Calculated properties

Sn3Pb2SrO6, isolated sheet
functional: PET-OMat-S (machine-learned potential)
remark: doubtful: the cell and its end members may not have kept one structure
energy of mixing from PbSnO2 and SrSnO2 as such sheets: -16.73 meV/atom